Simulation summary

Compound; Space group; System; Functional; Remark; Result
zinc-blende Si0.5Ge0.5; -; W(i) defect, ordered alloy, +1 charge state, total spin 1/2, near-C3v symmetry; hybrid DFT (HSE06); sensitive to the k-mesh; "total spin population on the Ge atoms 0.42 electrons; total spin population on the Si atoms 0.18 electrons; total spin population on the W atoms 0.40 electrons"
amorphous indium gallium oxide with an atomic In:Ga ratio of 3:1; -; "O atom (neighbours In at 2.17 Å (which has 5 O), In at 2.19 Å (5 O), In at 2.26 Å (4 O), In at 2.32 Å (5 O); 2.41 Å from the defect) at an O vacancy (charge 0; the missing O was bonded to 3 In; nearest metals In at 1.6 Å, In at 1.8 Å, In at 2.3 Å, Ga at 3.6 Å and In at 3.8 Å), 1 eV broadening, energies calibrated against the measured ZnO peak"; r2SCAN with a full core hole; "such values missed their lab check; a learned potential made the glass"; "O K-edge absorption onset at a cross section of 0.25 Mb 531.14 eV; centre of gravity of the oxygen K-edge X-ray absorption spectrum over 528–548 eV 537.88 eV; oxygen K-edge absorption peak energy (1st of 5 peaks) 532.7 eV; energy of the 2nd of 5 maxima in the oxygen K-edge X-ray absorption spectrum 535.4 eV; O K-edge photoabsorption peak location (no. 3 of 5) 538.8 eV; energy position of peak 4 of 5 in the O K-edge X-ray absorption near-edge structure 543.6 eV"
cubic gallium arsenide; -; Ir(i) defect, charge +2, spin 1/2, about Cs symmetry, nucleus: Ir with 4 As at 2.42 to 2.46 Å and 1 Ga at 2.43 Å, part of the defect and with the most spin; DD-PBE0 on HSE06 geometries; "transition-metal guests' couplings missed their lab check; the orbital term is left out, and may be large; the isotropic part lacks core polarization"; anisotropic ¹⁹³Ir hyperfine constant b (A∥ = a + 2b) 16.7 MHz
gaseous RuF2Cl2; -; name: dichlorodifluororuthenium; G0W0@ωB97X-D3(BJ)//ωB97X-D3(BJ); "not checked against measurements; a ground state's spin is unsure"; "electron binding energy of occupied level 25, numbered downward from the highest with degenerate levels taken together 35.9 eV; electron binding energy of occupied level 26, numbered downward from the highest with degenerate levels taken together 36.5 eV"
rebonded SB step model of otherwise clean Si(001)-(2 × 1); -; "reaction SiCl3* → SiCl2* + Cl* (decomposition of an adsorbed fragment; the group's Cl moves to a surface Si atom that is two bonds from its site, and its Si atom bonds to a surface Si atom that is bonded to its site) at two neighbouring rebonded atoms at a step's foot (Si-SiCl3 and Si-Cl), surface cell area 4.73 nm²"; transition-state theory on RPBE//r2SCAN+rVV10; "r2SCAN+rVV10 missed its lab check on barriers; a bare dimer is flat rather than buckled in some state; its electronic state is in doubt; the steps were kept buckled, though a level form with spins is lower in some methods"; "log10(k/s⁻¹) at 400 °C 8.2; log10(k/s⁻¹) at 600 °C 9.4; log10(k/s⁻¹) at 800 °C 10.1; log10(k/s⁻¹) at 1000 °C 10.6"
amorphous In-Ga oxide (In:Ga = 2:1); -; "O atom (bonded to 2 In and 1 Ga; 2.37 Å from the defect) at an O vacancy (charge +2; the missing O was bonded to 4 In; nearest metals In at 1.8 Å, In at 2.3 Å, In at 2.5 Å, In at 2.8 Å and Ga at 3.5 Å)"; HSE06 on r2SCAN geometries; "such values missed their lab check; a learned potential made the glass; includes a lasting rearrangement of the glass"; C_Q(¹⁷O) -5.35 MHz
CH3(ads) on RuAl(110), mixed Al–Ru termination; -; 1.01 nm² surface supercell; r2SCAN+rVV10//rev-vdW-DF2; "not checked against measurements; the slab's lower magnetic state isn't used"; "coverage-averaged adsorption energy at 1.0/nm², per adsorbate, negative when stable -2.17 eV; coverage-averaged adsorption energy at 3.9/nm², per adsorbate, negative when stable -2.23 eV; coverage-averaged adsorption energy at 5.9/nm², per adsorbate, negative when stable -2.08 eV; coverage-averaged adsorption energy at 7.9/nm², per adsorbate, negative when stable -1.92 eV; coverage-averaged adsorption energy at 8.9/nm², per adsorbate, negative when stable -1.83 eV; coverage-averaged adsorption energy at 9.9/nm², per adsorbate, negative when stable -1.71 eV"
acetic-acid-assisted hydrolysis of the Si-O bond in SiF3-OSiH3, a cluster model of SiO2, in aqueous solution; -; 1 M etchant, 3 more waters treated explicitly, associative channel; ωB97M-V/C-PCM//B3LYP-D4; "this method missed its lab check; no saddle was found, so a constrained structure stands in for it"; G_rel of the 1st TS (forming Si–O bond, 25 °C, zero at separated reactants) 32.4 kJ mol⁻¹
reaction of aqueous OH⁻ and N(CH3)4⁺ with Si(SiH3)(OH)2-H that breaks its Si-H bond (a cluster representing silicon); -; 3 additional explicit water molecules, 1 M preassociated etchant, associative pathway; PBE0-D3(BJ)/SMD//B3LYP-D4; "this method missed its lab check; no saddle was found, so a constrained structure stands in for it"; G_rel of the 1st TS (forming Si–O bond, 25 °C, zero at separated reactants) 25.7 kJ mol⁻¹
α-quartz SiO2(10-10) with 7.6 vicinal silanols per nm²; -; intact adsorbed AlMe3, adsorbate coverage of 0.76 per nm²; r2SCAN on r2SCAN+rVV10 geometries; -; ΔE_vac relative to the adsorbate-free surface 0.21 eV
alpha-alumina; R-3c, rhombohedral; v(Al)–Hf(Al) complex, charge state +1, total spin 3/2, approximate point group C1; r2SCAN on HSE06 geometries; the ground state is unsure; "total spin population on the Al atoms -0.04 electrons; total spin population on the Hf atoms 0.00 electrons; total spin population on the O atoms 3.04 electrons"
OH-terminated amorphous InGaZnO4 (6.9 OH nm⁻²); -; band of the O-H stretch of OH bonded to Ga and Zn (one mode per cell) at the reacting site after the step O-H* + O-AlCl2* → (O)2AlCl* + HCl (earlier: AlCl3 monomer binds at O-H and loses Cl as HCl), 1.2 nm² supercell; DFT (PBEsol); "one small patch, and a learned potential made the glass; other bonds also changed, which the equation doesn't show; the product may have lower forms"; ⟨d⟩ of the stretching bonds 0.973 Å
LaF3(0001); -; reaction La* + 3 F* + 3 Htfac(g) → La vacancy + La(tfac)3(g) + 3 HF(g) (tfac = trifluoroacetylacetonate) at a top La atom (originally bonded to 9 F), 1.33 nm² cell; ωB97M-V//r2SCAN+rVV10; r2SCAN+rVV10 missed its lab check on which materials etch; overall reaction energy, normalised to the number of atoms removed 5.28 eV
bare Ir(111); -; band of the symmetric C-H stretch of CH2 bonded to C and Ir (one mode per cell) at the reacting site after the step Ru(EtCp)2 → C14H17Ru* + H* (Ru(EtCp)2 dissociates at a C-H bond of an ethyl's CH3), 1.0 nm² cell; DFT (PBEsol); "not checked against measurements; the product may have lower forms"; infrared band strength per cell for out-of-plane polarisation 0.1 km/mol
atomic Cl coadsorbed with a pre-existing N(CH3)2 adlayer (3.5 nm⁻²) on Si-terminated NiSi2(111); -; 1.15 nm² surface supercell; rev-vdW-DF2; this method missed its lab check on clean surfaces; "adsorption energy E_ads (negative = bound) -3.42 eV; adsorption energy penalty vs. the clean surface (positive = weaker binding) 0.15 eV"
BH3* → BH2* + H* on Rh(211) precovered with 5.6 Cl/nm²; -; 1.07 nm² surface supercell; rev-vdW-DF2; this method missed its lab check on clean surfaces' barriers; "activation energy from the adsorbed reactant 0.12 eV; reverse activation barrier from the separately adsorbed products 0.51 eV; change in apparent activation energy relative to the clean surface, both measured from the gas phase 0.70 eV"